DFT results

r2SCAN+rVV10 predicts that GdSb₁₇As₆TeS₃₅ in P1, triclinic has a bulk modulus of 27 GPa. r2SCANh predicts that CsAg₂PaTe₂S₂ in C2/m, monoclinic has a calculated least direct gap of 1.07 eV, a calculated band gap with spin-orbit coupling of 0.67 eV, a density of 5.95 g/cm³ and an energy above competing phases of 14 meV/atom. r2SCAN, with HSE06's ε∞ predicts that SrIr₂O₆ in P3̄1m, trigonal has a static permittivity of 13.9. rev-vdW-DF2 predicts that Cs₂Rb₂PdTe₂Cl₂ in Cmmm, orthorhombic has a volume of 34.6 Å³/atom. r2SCAN+rVV10 gives CaZn₄Se₅ in P2₁3, cubic a calculated band gap of 2.06 eV. r2SCAN+rVV10 gives Nb₃MoInB₄ in Immm, orthorhombic a net moment of 0.00 μB/atom. DFT-r2SCAN gives PtCd3 in Pm-3m a net moment of 0.00 μB/atom. DFT-r2SCAN predicts that BiGaO₄ in Cmmm, orthorhombic has an energy of formation of -1.35 eV/atom. DFT-r2SCAN gives K₂AlF₅ in Cmcm, orthorhombic a calculated band gap of 7.08 eV. r2SCAN+D4 predicts that CaY14HfON15 in P4/mmm has a bulk modulus of 172 GPa. r2SCAN+U predicts that Ba2Bi2O5 in Pbam has a volume of 18.1 Å³/atom. r2SCAN+rVV10 gives AgScSnSe2S2 in Imma a volume of 23.5 Å³/atom. DFT-r2SCAN gives a (112)-oriented Y₃Pt₄Al₇ surface in C2/m, monoclinic a surface energy of 1.37 J/m2. DFT-r2SCAN predicts that a (201)-oriented Fe₃B₂ surface in P4/mbm, tetragonal has a work function of 5.01 eV. r2SCAN+U+rVV10 gives a (012)-oriented CuO surface in P1̄, triclinic (remark: perhaps lowered by a distortion) a surface energy of 1.45 J/m2. HSEsol predicts that AgAl₂₃Sn₁₂Te₁₂ in P1, triclinic has a volume of 29.5 Å³/atom. DFT-HSE06 gives Ca₂AgGaTe₄ in I4̄2m, tetragonal a calculated least direct gap of 2.23 eV and a calculated band gap with spin-orbit coupling of 1.94 eV. r2SCAN+rVV10 predicts that K₂Cd₃Te₄ in Pm, monoclinic has an energy of formation of -0.80 eV/atom. a learned potential, on a structure that the potential relaxed and DFT didn't predicts that ZrNbTe₄ in Cmcm, orthorhombic has a volume by a learned potential, on a structure that it relaxed and DFT didn't of 27.94 Å³ per atom, a formation energy by a learned potential, on a structure that it relaxed and DFT didn't of -0.727 eV per atom and an energy above rivals by a learned potential, on a structure that it relaxed and DFT didn't of 68 meV per atom. DFT-HSE06 gives Ba₂Ag₂O₅ in P4₂/m, tetragonal a calculated band gap of 0.00 eV. DFT-r2SCAN predicts that a (106)-oriented FeRh surface in P4/nmm, tetragonal has a work function of 4.78 eV. DFT-r2SCAN predicts that NaSrCaNF₂ in P3m1, trigonal has an energy of formation of -2.39 eV/atom. r2SCAN+rVV10 predicts that a (011̄8)-oriented Y₂Mg₂NiCuBi₄ surface in R3m, rhombohedral (no spin) has a surface energy of 0.89 J/m2. DFT-r2SCAN predicts that a (010)-oriented K₂CdZnP₂ surface in Pmmn, orthorhombic has an ionization energy of 0.95 eV.